Computed values

Q: What does r2SCAN molecular dynamics give for one impact of a neutral 50 eV Ar atom on Si(100)-(2×1) surface with all dimers doubly occupied by Cl (one per dimer atom) (incident along the normal, on a line that passes 1.91 Å from Si 1.2 Å below the top and 0.14 Å from Si 2.5 Å below the top, slab at 0 K, at the moment of the greatest force on the projectile) (remark: one trajectory, not a mean)?
A: The force on the projectile is 70.7 eV/Å, the distance from the projectile to the nearest Si atom is 1.38 Å and the kinetic energy of the projectile is 16.27 eV.

Task: estimate the r2SCAN molecular dynamics result for one impact of a neutral 6.8 eV Xe atom on bare Pt(111) (incident at 45° from the normal, on a line that passes 1.84 Å from Pt at the top and 1.91 Å from Pt at the top, slab at 0 K, at the moment of the greatest force on the projectile) (remark: one trajectory, not a mean).
Answer: force on the projectile 7.3 eV/Å, distance from the projectile to the nearest Pt atom 2.29 Å, depth of the projectile (below the host's highest atom, negative above it) -1.96 Å and kinetic energy of the projectile 4.38 eV

Q: What does r2SCAN molecular dynamics give for one impact of a neutral 15 eV Ar atom on bare Mo(110) slab (incidence: normal, aim offset: 0.1 Å from the highest Mo, impact parameters: 0.10 Å (Mo, top) and 1.47 Å (Mo, 2.1 Å below top), slab: 0 K, frame: max. force on projectile) (remark: one trajectory, not a mean)?
A: The force on the projectile is 42.1 eV/Å, the distance from the projectile to the nearest Mo atom is 1.65 Å, the depth of the projectile (below the host's highest atom, negative above it) is -1.57 Å and the kinetic energy of the projectile is 1.25 eV.

Task: estimate the r2SCAN molecular dynamics result for one impact of a neutral 35 eV Ar atom on free sheet of graphene (incident along the normal, aimed at a point 0.1 Å from the middle of the widest gap between the top atoms, on a line that passes 1.32 Å from C at the top and 1.36 Å from C at the top, slab at 0 K, at the moment of the greatest force on the projectile) (remark: one trajectory, not a mean).
Answer: force on the projectile 29.9 eV/Å, distance from the projectile to the nearest C atom 1.82 Å, depth of the projectile (below the host's highest atom, negative above it) -0.99 Å and kinetic energy of the projectile 11.60 eV

Q: What does r2SCAN molecular dynamics give for one impact of a neutral 8 eV He atom on bare W(100) slab (incident along the normal, on a line that passes 0.90 Å from W at the top and 1.31 Å from W 1.5 Å below the top, slab at 0 K, at the moment of the greatest force on the projectile) (remark: one trajectory, not a mean)?
A: The force on the projectile is 22.2 eV/Å, the distance from the projectile to the nearest W atom is 1.32 Å, the depth of the projectile (below the host's highest atom, negative above it) is -0.88 Å and the kinetic energy of the projectile is 2.20 eV.

Q: What does r2SCAN molecular dynamics give for one impact of a neutral 25 eV Ar atom on bare Cu(111) (incident along the normal, on a line that passes 1.39 Å from Cu at the top and 1.43 Å from Cu at the top, slab at 0 K, at the moment of the greatest force on the projectile) (remark: one trajectory, not a mean)?
A: The force on the projectile is 24.1 eV/Å, the distance from the projectile to the nearest Cu atom is 1.66 Å, the depth of the projectile (below the host's highest atom, negative above it) is -0.76 Å and the kinetic energy of the projectile is 9.96 eV.

Q: What does r2SCAN molecular dynamics give for one impact of a neutral 5 eV F atom on HfO2(-111) (monoclinic, clean surface) (incident along the normal, aimed at a point 0.1 Å from the highest Hf atom, on a line that passes 1.69 Å from O at the top and 0.10 Å from Hf 0.9 Å below the top, slab at 0 K, at the moment of the greatest force on the projectile) (remark: one trajectory, not a mean)?
A: The force on the projectile is 35.1 eV/Å, the distance from the projectile to the nearest Hf atom is 1.50 Å and the depth of the projectile (below the host's highest atom, negative above it) is -0.60 Å.